Computed values

At the DFT (LDA) level, the (100) face of CrP in I4$_1$md (d$_{slab}$ = 10.5 Å) shows a magnetization M of 0.35 μ_B/atom.
At the hybrid DFT (HSE06) level, a (010)-oriented slab of AuAg$_4$Sn (thickness ≈ 9 Å, indices referred to the ordered cell) shows a WF of 4.26 eV.